Computed values

Task: estimate the harmonic transition-state theory on RPBE//rev-vdW-DF2 result for the reaction SiH3I* → SiH3* + I* on Cu(111).
Answer: log10 of the reverse rate coefficient in s⁻¹ per surface site at 300 °C, for unit coverages of the reacting species 2.9 and log10 of the reactive sticking probability at 300 °C -7.6

Q: What does RPBE//rev-vdW-DF2 give for the NH₃* + O* -> NH₂* + OH* step on the Si-terminated NiSi₂(111) slab (remark: not checked against measurements)?
A: The ΔE_rxn (species adsorbed separately) is -1.02 eV.

Task: estimate the r²SCAN result for Y_Nb in Nb (Im3̄m).
Answer: relaxation volume in a 216-site supercell 9.7 Å^3, nearest defect atom–Nb distance 3.00 Å and Bader charge of the Y defect atom 1.14 e

Q: What does r²SCAN give for Ru at the Cu(111)/TaN(0001) coincidence interface with Ta-terminated WC-type TaN (one solute atom per 0.66 nm², matched at 4:3 surface cells, rotated by 30°, TaN strained by -0.6% and -0.6%) (remark: not checked against measurements; an idealized interface, with no sites tried inside the TaN)?
A: The solute binding energy at the most stable site relative to a substitutional site in bulk Cu, negative if bound is -1.05 eV.

Task: estimate the a collision-limit estimate on r2SCAN-D4//PBE0-D3(BJ) result for the gas-phase reaction InF(OH)2 → InF(OH) + OH (remark: not checked against measurements).
Answer: upper-limit estimate of log10(k_∞ / s⁻¹) at T = 200 °C -17.6, upper-limit estimate of log10(k_∞ / s⁻¹) at T = 300 °C -11.4 and upper-limit estimate of log10(k_∞ / s⁻¹) at T = 400 °C -7.0

Q: What does r2SCAN+rVV10 give for the band of the bend of OH bonded to Si (mixed with the Si-O stretch of OH bonded to Si; motion of the slab's own bonds; the lower in wavenumber of 2 such; one mode per cell) at the reacting site before the step O-H* + SiCl4 → O-SiCl3* + HCl on amorphous SiO₂ with 4.1 OH/nm² (1.5 nm² cell) (remark: not checked against measurements; one small patch, and a learned potential made the glass; less sure, as it couples to atoms that were held)?
A: The integrated IR absorption intensity per cell, polarised along the surface normal is 20 km/mol.

Task: estimate the PBEsol result for the band of the Ge-H stretch of GeH bonded to three Si (one mode per cell) at the reacting site before the step Cl* + H* → HCl(g) (at neighbouring atoms of two dimers in one row (Ge-Cl and Ge-H)) on slab of Si(001) with an otherwise unterminated 2×1 surface (2.4 nm² cell).
Answer: ⟨d⟩ of the stretching bonds 1.540 Å

Q: What does HSE06 on r2SCAN geometries give for an In atom (bonded to 5 O; 2.81 Å from the defect) at interstitial H (charge -1; as a hydroxyl; nearest metals Zn at 2.4 Å, Zn at 2.4 Å, Zn at 2.5 Å, Zn at 2.5 Å and Ga at 2.6 Å) in low-density non-crystalline InGaZnO₄ (mass density 4.75 g/cm³) (remark: such values missed their lab check, which had only other elements; a learned potential made the glass; it may ionize in a larger cell; metals trap two of the electrons, and in HSE06 such forms are almost never as stable as charge +1; the sign means little, as η is near 1)?
A: The quadrupole coupling constant C_Q of ¹¹⁵In is -143 MHz.

Task: estimate the rev-vdW-DF2 result for PO adsorbed on IrAl(110) exposing both Al and Ir atoms (remark: this method missed its lab check).
Answer: ΔE_form with H₂O, PH₃ and H₂ gases as the energy reference -1.73 eV

Q: What does PBEsol give for H_1 on Pt(111) (remark: the same calculation in r2SCAN+rVV10 missed its lab check on barriers)?
A: The E_a for hopping along the fast-diffusion direction is 0.079 eV.

Task: estimate the r²SCAN result for an O atom (bonded to 3 In; 3.11 Å from the defect) at interstitial H (charge -1; as a hydroxyl; nearest metals Ga at 2.6 Å, In at 2.6 Å, In at 2.6 Å, In at 2.7 Å and In at 3.2 Å) in non-crystalline In-Ga oxide of metal composition In:Ga = 1:1 (remark: such values missed their lab check; a learned potential made the glass; it may ionize in a larger cell; metals trap two of the electrons, and in HSE06 such forms are almost never as stable as charge +1; the sign means little, as η is near 1).
Answer: NQCC C_Q for ¹⁷O 3.62 MHz and EFG tensor asymmetry 0.90

Q: What does r2SCAN+rVV10 give for the reaction Mo(MeCp)(CO)2(NO) → Mo(MeCp)(CO)2* + NO* (Mo(MeCp)(CO)2(NO) = dicarbonyl(methylcyclopentadienyl)(nitrosyl)molybdenum) on TiN(100) (clean surface) (1.16 nm² cell) (remark: a structure isn't fully relaxed)?
A: The d_TS(Mo–N) of the bond cleaved in the reaction is 2.63 Å and the lower bound on the imaginary frequency of the transition state is 234 cm⁻¹.